DFT results

crystal, space group, system, method, remark, result
Ti3Ir2Ge3, P-62m, "(10-10) surface, 12.2 Å film", HSE06 hybrid DFT, -, density of states within about 0.2 eV of the Fermi level 0.613 states/eV per atom
AuInTe2, Pbcn, "V_In× center, 32-site supercell, all Δμ = 0 relative to the elemental phases", rVV10, doubtful, defect formation energy 2.10 eV
InGa2B2N5, P1, -, r2SCAN meta-GGA, -, energy of mixing from InGa4N5 and InB4N5 in the Cm structure 99.22 meV/atom
Mg3Y2Au4(10-10), P-3m1, film 16.4 angstroms in thickness, HSE06 hybrid DFT, doubtful: it includes the strain energy of another functional's geometry, surface energy 0.98 J/m²
SrBe2N2(101), I4/mcm, film 8.9 angstroms in thickness, DFT (PBEsol), -, surface energy 1.36 J/m²
AmCl3(0001), P6_3/m, film 6.2 angstroms in thickness, r2SCAN meta-GGA, doubtful: it includes the strain energy of another functional's geometry, surface energy 0.38 J/m²
V3Ni2, I4/mmm, -, MACE-MPA-0 (machine-learned potential), -, shear modulus (Hill average) 42.02 GPa; Young's modulus (Hill average) 116.4 GPa; elastic constant C11 292.3 GPa; elastic constant C12 90.82 GPa; elastic constant C13 120.7 GPa; elastic constant C33 275.7 GPa
Bi2Sb2S3Te3, -, sheet, PBEsol+D3(BJ), -, electron affinity 4.86 eV